DFT results

Q: What does PET-MAD-S 1.6 (machine-learned potential) give for trigonal Al₃NPAs (space group P3m1)?
A: The formation energy is -0.6 eV/atom.

Task: estimate the LDA result for monoclinic Ge₃Si₇ (space group Cm).
Answer: formation energy 0.0 eV/atom

Q: What does AM05 give for rhombohedral CoNi₃Ge₄ (space group R3) (remark: doubtful: it includes the strain energy of another functional's geometry)?
A: The formation energy is -0.3 eV/atom.

Q: What does rev-vdW-DF2 give for trigonal PbSi₂C₂Sn (space group P3m1)?
A: The formation energy is 0.1 eV/atom.

Q: What does revPBE give for orthorhombic TiSiO₄ (titanium orthosilicate) (space group Cmmm)?
A: The formation energy is -2.5 eV/atom.

Task: estimate the PBE result for hexagonal TiMoCS (space group P6̄m2).
Answer: formation energy -0.8 eV/atom

Q: What does SCAN give for ScNbO4 (space group Cmmm) (remark: doubtful: it includes the strain energy of another functional's geometry)?
A: The formation energy is -3.4 eV/atom.

Task: estimate the PBE+D3(BJ) result for trigonal Sn₂W₂S₇Se (space group P3m1).
Answer: formation energy -0.4 eV/atom

Q: What does PET-OMAD-S (machine-learned potential) give for monoclinic TaPtTe₄ (space group P2/m) (remark: doubtful: it includes the strain energy of another functional's geometry)?
A: The formation energy is -0.2 eV/atom.

Q: What does MACE-MPA-0 (machine-learned potential) give for orthorhombic ZnCdSn₂O₄ (space group Amm2)?
A: The formation energy is -1.2 eV/atom.

Task: estimate the revTPSS result for trigonal YInN₂ (space group P3m1).
Answer: formation energy -0.8 eV/atom

Q: What does MACE-MPA-0 (machine-learned potential) give for cubic KYHf₂O₆ (space group Fm3̄m)?
A: The formation energy is -3.2 eV/atom.

Q: What does r²SCAN give for hexagonal Si₃As₄ (space group P6₃/m)?
A: The formation energy is 0.2 eV/atom.

Q: What does PBE+U give for CuCrTaO4 (space group P4122)?
A: The formation energy is -2.3 eV/atom.

Q: What does PET-MAD-S 1.6+D3(BJ) (machine-learned potential) give for NaSbF4 (space group R-3m)?
A: The formation energy is -2.6 eV/atom.

Q: What does MS2 give for rock-salt niobium monocarbide?
A: The formation energy is -0.6 eV/atom.
When it is measured, the formation enthalpy is -138.1 kJ/mol (cubic, 298 K).